Computed values

At the DFT (PBE) level, Ni20Ga3B6 [Fm-3m] shows a lattice constant a of 10.49 Å.
According to DFT-LDA, AuInTe2 [P-6m2] (at 1 GPa) has a lattice constant a of 4.591 Å, a lattice constant c of 20.96 Å, a density of 7.381 g/cm³, a mean distance to the nearest neighbour of 2.743 Å, a shortest distance from Au to its first shell of neighbours of 2.651 Å and a longest distance from Au to its first shell of neighbours of 2.888 Å.